DFT results

We ran HSE06 hybrid DFT on LaNb7O12 (P21/c) and found that its theoretical smallest valence-to-conduction band separation at the same k-point is 1.24 eV, its theoretical E$_{gap}$ with SO coupling is 1.24 eV, its density ρ is 6.60 g/cm^3 and its formation energy with respect to competing phases is 1 meV per atom.